* Mg1 O6 Pt1 Sb1 (P3̄1c, no. 163): r²SCAN plasma frequency 1.35 eV, rms Fermi velocity 1.64 ×10⁵ m/s, resistivity times mean free path 47.5 ×10⁻¹⁶ Ω m², lowest plasma frequency 1.31 eV, highest plasma frequency 1.42 eV, resistivity times mean free path along best axis 43.5 ×10⁻¹⁶ Ω m²
* Ag7 Sb1 (Fm3̄m, no. 225): r²SCAN permittivity at 633 nm (ε1) -19, permittivity at 633 nm (ε2) 10
* PtP4F12 (I-43m): HSE theoretical band gap 6.40 eV
* B1 Ir1 Mg1 (P6̄m2, no. 187), iridium-193 Mössbauer spectra: r²SCAN isomer shift against Ir metal (Ir) 2.11 mm/s
* Tl2Pm2US6 (C2/m): r2SCAN+rVV10 net moment without 4f moments 0.00 μB per formula unit
* Sr2Ag3Sn6 (P-62m): r²SCAN energy of formation -0.24 eV per atom
* K4 O12 Ta3 U1 (Im3̄m, no. 229): HSE sizes of the largest moments within atomic spheres (U) 0.87 μB
* Pt3 Sc2 (Fdd2, no. 43): r²SCAN density 12.9 g/cm³